Computed values

Compound & Space group & Functional & Bare intraband plasma frequency ħω_p [eV] & Minimum Drude plasma frequency over polarization directions [eV] & Lowest plasmon excitation energy [eV] & Plasmonic quality factor −ε$_{1}$/ε$_{2}$ at 633 nm & Solar absorptance α$_{s}$ (opaque) [%] & T$_{vis}$ of a 10 nm film [%] \\
\hline
Ba3InGa4 & C2/m & r2SCAN meta-GGA & 2.96 & 2.18 & 10.09 & 0.21 & 45 & 35 \\